Computed values

Within HSE06, Pd substituting for Si (PdSi) in Fe5Si3 (P6_3/mcm, hexagonal) (Pd doping level: 16.7%) is found to have a near-Fermi-level density of states (DOS, window half-width ≈ 0.4 eV) of 0.302 states/eV per atom, a spin polarization near EF of -39.94 %, a total spin moment per cell of 25.2 μB and a maximum atom-resolved spin moment of 3.043 μB.